DFT results

Task: estimate the HSE06 (relaxed in HSE06) result for amorphous InGaZnO₄ (quenching rate = 3 K/ps) with one O atom replaced by Cl (O site, original bond lengths Zn–O 2.02 Å, In–O 2.07 Å, Zn–O 2.10 Å, In–O 2.12 Å) (remark: a learned potential made the glass; not checked against measurements; one site in one model; includes a lasting rearrangement of the glass).
Answer: reaction energy of filling the O vacancy (negative if favourable) (from ½Cl2, charge 0 when empty and +1 when filled, Fermi level at the conduction band minimum) -1.32 eV

Task: estimate the HSE06 hybrid DFT result for nitrogen substituting for oxygen in amorphous indium gallium zinc oxide (In:Ga:Zn = 3:2:1) (at an O site originally bonded to Ga at 1.88 Å, Zn at 2.15 Å, In at 2.17 Å, Ga at 2.25 Å) (remark: a learned potential made the glass; not checked against measurements, and a related check on crystals missed; one site in one model).
Answer: reaction energy of filling the O vacancy (negative if favourable) (from ½N2, charge 0 when empty and -1 when filled, Fermi level at the conduction band minimum) 0.35 eV and reaction energy of filling the O vacancy (negative if favourable) (from ½N2, charge +2 when empty and -1 when filled, Fermi level at the conduction band minimum) -0.08 eV

Q: What does HSE06 (relaxed in HSE06) give for fluorine substituting for oxygen in amorphous indium gallium zinc oxide (In:Ga:Zn = 1:3:2) (O site, original bond lengths Ga–O 1.85 Å, In–O 2.06 and 2.12 Å, Zn–O 2.47 Å) (remark: a learned potential made the glass; not checked against measurements; one site in one model)?
A: The reaction energy of filling the O vacancy (negative if favourable) (from ½F2, charge 0 when empty and +1 when filled, Fermi level at the conduction band minimum) is -3.50 eV and the reaction energy of filling the O vacancy (negative if favourable) (from ½F2, charge +2 when empty and +1 when filled, Fermi level at the conduction band minimum) is -4.75 eV.

Q: What does HSE06 hybrid DFT give for fluorine substituting for oxygen in amorphous indium gallium zinc oxide (In:Ga:Zn = 1:4:1) (on a fourfold-coordinated O site with Ga (1.85, 1.90, 2.13 Å) and Zn (2.20 Å) neighbors in the pristine host) (remark: a learned potential made the glass; not checked against measurements; one site in one model)?
A: The reaction energy of filling the O vacancy (negative if favourable) (from ½F2, charge 0 when empty and +1 when filled, Fermi level at the conduction band minimum) is -4.25 eV and the reaction energy of filling the O vacancy (negative if favourable) (from ½F2, charge +2 when empty and +1 when filled, Fermi level at the conduction band minimum) is -4.43 eV.

Q: What does HSE06 hybrid DFT give for F on O's site in amorphous In-Ga-Zn oxide (In:Ga:Zn = 2:3:1) (at an O site originally bonded to Ga at 1.88 Å, Ga at 2.02 Å, Zn at 2.12 Å, In at 2.22 Å) (remark: a learned potential made the glass; not checked against measurements; one site in one model)?
A: The reaction energy of filling the O vacancy (negative if favourable) (from ½F2, charge 0 when empty and +1 when filled, Fermi level at the conduction band minimum) is -4.60 eV and the reaction energy of filling the O vacancy (negative if favourable) (from ½F2, charge +2 when empty and +1 when filled, Fermi level at the conduction band minimum) is -4.14 eV.

Task: estimate the HISS result for the F-for-O substitution in amorphous Ga-Zn oxide with 1 Ga to every 1 Zn (at an O site with original bond lengths of 1.83 and 1.84 Å (Ga–O) and 1.98 Å (Zn–O)) (remark: a learned potential made the glass; not checked against measurements; one site in one model).
Answer: reaction energy of filling the O vacancy (negative if favourable) (from ½F2, charge 0 when empty and +1 when filled, Fermi level at the conduction band minimum) -3.55 eV and reaction energy of filling the O vacancy (negative if favourable) (from ½F2, charge +2 when empty and +1 when filled, Fermi level at the conduction band minimum) -6.33 eV

Q: What does r2SCAN meta-GGA give for Cl on O's site in amorphous In-Ga oxide (In:Ga = 1:2) (at an O site originally bonded to Ga at 1.86 Å, Ga at 1.87 Å, Ga at 2.06 Å) (remark: a learned potential made the glass; not checked against measurements; one site in one model; includes a lasting rearrangement of the glass)?
A: The reaction energy of filling the O vacancy (negative if favourable) (from ½Cl2, charge 0 when empty and +1 when filled, Fermi level at the conduction band minimum) is -2.83 eV and the reaction energy of filling the O vacancy (negative if favourable) (from ½Cl2, charge +2 when empty and +1 when filled, Fermi level at the conduction band minimum) is -2.17 eV.

Q: What does HSE06 hybrid DFT give for the F-for-O substitution in amorphous In-Ga oxide with 3 In to every 1 Ga (averaged over 4 sites where the replaced O was coordinated by 3 In and 1 Ga) (remark: a learned potential made the glass; not checked against measurements)?
A: The reaction energy of filling the O vacancy (negative if favourable) (from ½F2, charge +2 when empty and +1 when filled, Fermi level at the conduction band minimum) is -3.93 eV.

Q: What does DD-PBE0 give for the F-for-O substitution in amorphous In-Zn oxide with 1 In to every 2 Zn (at an O site originally bonded to Zn at 1.95 Å, In at 2.15 Å, In at 2.23 Å, Zn at 2.46 Å, In at 2.48 Å) (remark: a learned potential made the glass; not checked against measurements; one site in one model)?
A: The reaction energy of filling the O vacancy (negative if favourable) (from ½F2, charge 0 when empty and +1 when filled, Fermi level at the conduction band minimum) is -4.62 eV and the reaction energy of filling the O vacancy (negative if favourable) (from ½F2, charge +2 when empty and +1 when filled, Fermi level at the conduction band minimum) is -3.50 eV.

Task: estimate the DD-PBE0 result for chlorine substituting for oxygen in amorphous indium gallium zinc oxide (In:Ga:Zn = 1:1:2) (O site originally coordinated by Ga (1.90 Å), two Zn (2.08 and 2.25 Å) and In (2.09 Å)) (remark: a learned potential made the glass; not checked against measurements; one site in one model).
Answer: reaction energy of filling the O vacancy (negative if favourable) (from ½Cl2, charge 0 when empty and +1 when filled, Fermi level at the conduction band minimum) -1.05 eV and reaction energy of filling the O vacancy (negative if favourable) (from ½Cl2, charge +2 when empty and +1 when filled, Fermi level at the conduction band minimum) -2.07 eV

Task: estimate the r2SCAN meta-GGA result for N on O's site in amorphous In-Ga-Zn oxide (In:Ga:Zn = 2:1:2) (at an O site originally bonded to Zn at 2.01 Å, In at 2.08 Å, In at 2.19 Å, In at 2.24 Å) (remark: a learned potential made the glass; not checked against measurements, and a related check on crystals missed; one site in one model).
Answer: reaction energy of filling the O vacancy (negative if favourable) (from ½N2, charge 0 when empty and -1 when filled, Fermi level at the conduction band minimum) 0.19 eV and reaction energy of filling the O vacancy (negative if favourable) (from ½N2, charge +2 when empty and -1 when filled, Fermi level at the conduction band minimum) -0.64 eV

Task: estimate the HSE06 (relaxed in HSE06) result for chlorine substituting for oxygen in amorphous indium gallium zinc oxide (In:Ga:Zn = 5:1:6) (at an O site with original In–O bond lengths of 2.14, 2.20 and 2.21 Å) (remark: a learned potential made the glass; not checked against measurements; one site in one model).
Answer: reaction energy of filling the O vacancy (negative if favourable) (from ½Cl2, charge 0 when empty and +1 when filled, Fermi level at the conduction band minimum) -1.63 eV and reaction energy of filling the O vacancy (negative if favourable) (from ½Cl2, charge +2 when empty and +1 when filled, Fermi level at the conduction band minimum) -1.37 eV

Task: estimate the DD-PBE0 result for the F-for-O substitution in amorphous Ga-Zn oxide with 1 Ga to every 2 Zn (fourfold O site in the pristine host, with Ga at 1.85 Å and Zn at 1.97, 2.02 and 2.12 Å) (remark: a learned potential made the glass; not checked against measurements; one site in one model).
Answer: reaction energy of filling the O vacancy (negative if favourable) (from ½F2, charge 0 when empty and +1 when filled, Fermi level at the conduction band minimum) -3.91 eV and reaction energy of filling the O vacancy (negative if favourable) (from ½F2, charge +2 when empty and +1 when filled, Fermi level at the conduction band minimum) -5.58 eV

Task: estimate the HSE06 (relaxed in HSE06) result for N on O's site in amorphous Ga-Zn oxide (Ga:Zn = 5:1) (at an O site originally bonded to Ga at 1.83 Å, Ga at 1.86 Å, Ga at 1.93 Å) (remark: a learned potential made the glass; not checked against measurements, and a related check on crystals missed; one site in one model; includes a lasting rearrangement of the glass).
Answer: reaction energy of filling the O vacancy (negative if favourable) (from ½N2, charge 0 when empty and -1 when filled, Fermi level at the conduction band minimum) -1.10 eV and reaction energy of filling the O vacancy (negative if favourable) (from ½N2, charge +2 when empty and -1 when filled, Fermi level at the conduction band minimum) -3.36 eV

Task: estimate the HSE06 hybrid DFT result for the F-for-O substitution in amorphous In-Zn oxide with 1 In to every 5 Zn (site: O, original coordination: 4 Zn (1.95, 1.96, 1.96, 2.01 Å)) (remark: a learned potential made the glass; not checked against measurements; one site in one model).
Answer: reaction energy of filling the O vacancy (negative if favourable) (from ½F2, charge 0 when empty and +1 when filled, Fermi level at the conduction band minimum) -4.47 eV and reaction energy of filling the O vacancy (negative if favourable) (from ½F2, charge +2 when empty and +1 when filled, Fermi level at the conduction band minimum) -3.78 eV

Task: estimate the DD-PBE0 result for N on O's site in amorphous Ga-Zn oxide (Ga:Zn = 1:5) (at an O site originally bonded to Ga at 1.82 Å, Zn at 1.96 Å, Zn at 2.02 Å, Zn at 2.38 Å) (remark: a learned potential made the glass; not checked against measurements, and a related check on crystals missed; one site in one model).
Answer: reaction energy of filling the O vacancy (negative if favourable) (from ½N2, charge 0 when empty and -1 when filled, Fermi level at the conduction band minimum) -0.38 eV and reaction energy of filling the O vacancy (negative if favourable) (from ½N2, charge +2 when empty and -1 when filled, Fermi level at the conduction band minimum) -2.77 eV

Q: What does HISS give for F on O's site in amorphous Ga2O3 (at an O site originally bonded to Ga at 1.79 Å, Ga at 1.86 Å, Ga at 1.98 Å) (remark: a learned potential made the glass; not checked against measurements; one site in one model)?
A: The reaction energy of filling the O vacancy (negative if favourable) (from ½F2, charge 0 when empty and +1 when filled, Fermi level at the conduction band minimum) is -3.22 eV and the reaction energy of filling the O vacancy (negative if favourable) (from ½F2, charge +2 when empty and +1 when filled, Fermi level at the conduction band minimum) is -6.52 eV.

Task: estimate the HSE06 (relaxed in HSE06) result for nitrogen substituting for oxygen in amorphous indium gallium zinc oxide (In:Ga:Zn = 3:1:2) (at an O site with original bond lengths of 1.93 and 1.94 Å (Zn–O) and 2.05 Å (In–O)) (remark: a learned potential made the glass; not checked against measurements, and a related check on crystals missed; one site in one model).
Answer: reaction energy of filling the O vacancy (negative if favourable) (from ½N2, charge 0 when empty and -1 when filled, Fermi level at the conduction band minimum) 0.96 eV and reaction energy of filling the O vacancy (negative if favourable) (from ½N2, charge +2 when empty and -1 when filled, Fermi level at the conduction band minimum) 0.69 eV

Task: estimate the r2SCAN meta-GGA result for the Cl-for-O substitution in amorphous Ga-Zn oxide with 2 Ga to every 1 Zn (at an O site with original bond lengths of 1.82 and 1.84 Å (Ga–O) and 1.95 Å (Zn–O)) (remark: a learned potential made the glass; not checked against measurements; one site in one model; includes a lasting rearrangement of the glass).
Answer: reaction energy of filling the O vacancy (negative if favourable) (from ½Cl2, charge 0 when empty and +1 when filled, Fermi level at the conduction band minimum) -1.29 eV and reaction energy of filling the O vacancy (negative if favourable) (from ½Cl2, charge +2 when empty and +1 when filled, Fermi level at the conduction band minimum) -1.98 eV

Task: estimate the HSE06 (relaxed in HSE06) result for the F-for-O substitution in amorphous In-Zn oxide with 5 In to every 1 Zn (at the oxygen site bound to zinc at 1.97 and 2.01 Å and to indium at 2.16 and 2.18 Å prior to defect formation) (remark: a learned potential made the glass; not checked against measurements; one site in one model).
Answer: reaction energy of filling the O vacancy (negative if favourable) (from ½F2, charge 0 when empty and +1 when filled, Fermi level at the conduction band minimum) -5.39 eV and reaction energy of filling the O vacancy (negative if favourable) (from ½F2, charge +2 when empty and +1 when filled, Fermi level at the conduction band minimum) -4.17 eV

Task: estimate the HSE06 hybrid DFT result for the N-for-O substitution in amorphous In-Ga oxide with 1 In to every 1 Ga (at the oxygen site bound to gallium at 1.82 and 2.01 Å and to indium at 2.16 and 2.20 Å prior to defect formation) (remark: a learned potential made the glass; not checked against measurements, and a related check on crystals missed; one site in one model; includes a lasting rearrangement of the glass).
Answer: reaction energy of filling the O vacancy (negative if favourable) (from ½N2, charge 0 when empty and -1 when filled, Fermi level at the conduction band minimum) 0.84 eV and reaction energy of filling the O vacancy (negative if favourable) (from ½N2, charge +2 when empty and -1 when filled, Fermi level at the conduction band minimum) 1.42 eV

Q: What does HSE06 hybrid DFT give for F on O's site in amorphous In2O3 (at an O site originally bonded to In at 2.09 Å, In at 2.14 Å, In at 2.21 Å, In at 2.27 Å) (remark: a learned potential made the glass; not checked against measurements; one site in one model)?
A: The reaction energy of filling the O vacancy (negative if favourable) (from ½F2, charge 0 when empty and +1 when filled, Fermi level at the conduction band minimum) is -4.77 eV and the reaction energy of filling the O vacancy (negative if favourable) (from ½F2, charge +2 when empty and +1 when filled, Fermi level at the conduction band minimum) is -4.17 eV.

Task: estimate the HSE06 hybrid DFT result for N on O's site in amorphous In-Ga oxide (In:Ga = 1:5) (at an O site originally bonded to Ga at 1.80 Å, Ga at 1.85 Å, Ga at 1.95 Å) (remark: a learned potential made the glass; not checked against measurements, and a related check on crystals missed; one site in one model).
Answer: reaction energy of filling the O vacancy (negative if favourable) (from ½N2, charge 0 when empty and -1 when filled, Fermi level at the conduction band minimum) 0.30 eV and reaction energy of filling the O vacancy (negative if favourable) (from ½N2, charge +2 when empty and -1 when filled, Fermi level at the conduction band minimum) -1.65 eV

Q: What does r2SCAN meta-GGA give for F on O's site in amorphous In-Ga-Zn oxide (In:Ga:Zn = 5:1:3) (at an O site originally bonded to Zn at 1.91 Å, Zn at 1.98 Å, In at 2.29 Å, In at 2.50 Å) (remark: a learned potential made the glass; not checked against measurements; one site in one model; includes a lasting rearrangement of the glass)?
A: The reaction energy of filling the O vacancy (negative if favourable) (from ½F2, charge 0 when empty and +1 when filled, Fermi level at the conduction band minimum) is -5.90 eV and the reaction energy of filling the O vacancy (negative if favourable) (from ½F2, charge +2 when empty and +1 when filled, Fermi level at the conduction band minimum) is -4.39 eV.